freestanding HfO₂ membrane with (-111) faces and 6 cation layers, derived from the monoclinic P21/c polymorph, bare, doped with 1 Al for Hf and 1 F for O per 44 Å² cell, dopants in the middle layers | one-shot HSE06 on r2SCAN+rVV10 orbitals and geometries (remark: not checked against measurements) | solution energy (taking up corundum and HF and giving off monoclinic HfO2 and H2O) 0.575 eV per Al